Computed values

Cu3AsSe4 (space group I-42m), Pd substituting for As, 1 in 4 | GGA-PBEsol | substitution energy 0.07 eV
L21 MgNi2Sb, Ag incorporated on the Ni sublattice, substitution level 1/16 | rVV10 (remark: doubtful: it includes the strain energy of another functional's geometry) | substitution energy 0.89 eV
A15 Mo3Ge (space group Pm-3n), Zr substituting for Mo, 1 in 24 | vdW-DF3-opt2 (remark: doubtful: it includes the strain energy of another functional's geometry) | substitution energy -0.55 eV
Sc5SbTe4 (space group I4/m), Br substituting for Te, 1 in 12 | HSE06 | substitution energy 0.89 eV
LiCu2SbSe4 (space group I-42m), Pb substituting for Sb, 1 in 4 | r²SCAN+SOC (remark: doubtful: it includes the strain energy of another functional's geometry) | substitution energy -0.02 eV
orthorhombic KNbO3, Ga incorporated on the Nb sublattice, substitution level 1/6 | HSE06 (remark: doubtful: it includes the strain energy of another functional's geometry) | substitution energy 9.00 eV
Li3SrNb4O12 (space group Im-3), P substituting for O, 1 in 24 | SevenNet-0 (machine-learned potential) | substitution energy 5.75 eV
SnGe11 (space group R3), P incorporated on the Ge sublattice (site 2 of 7), substitution level 1/44 | r²SCAN (remark: doubtful) | substitution energy 0.65 eV
T′-phase La2CuO4, Pd incorporated on the Cu sublattice, substitution level 1/5 | r²SCAN | substitution energy 0.30 eV
Al4Zr2C5 (space group R-3m), Mo incorporated on the Zr sublattice, substitution level 1/6 | LDA (remark: doubtful: it includes the strain energy of another functional's geometry) | substitution energy 2.13 eV
A15 Nb3Pt, Zn incorporated on the Nb sublattice, substitution level 1/24 | GGA-PBEsol | substitution energy 0.31 eV
wurtzite-stannite Cu2ZnSiS4, Re incorporated on the Si sublattice, substitution level 1/4 | GGA-PBEsol | substitution energy 2.93 eV
wolframite-type NiMoO4 (space group P2/c), Ta incorporated on the Ni sublattice, substitution level 1/4 | r²SCAN (remark: not the ground state; doubtful) | substitution energy -3.68 eV
TaSn2SSe5 (space group P3m1), Ga incorporated on the Sn sublattice (next to 6 Se), substitution level 1/8 | rVV10 | substitution energy 0.09 eV
ordered Cd0.375Zn0.625S0.625Se0.375 (space group Cm), As incorporated on the Se sublattice (next to 2 Cd and 2 Zn), substitution level 1/6 | LDA (remark: doubtful: it includes the strain energy of another functional's geometry) | substitution energy 1.86 eV
Zn3Sb2 (space group P-1), S substituting for Sb (site 2 of 2), 1 in 12 | r²SCAN | substitution energy -0.38 eV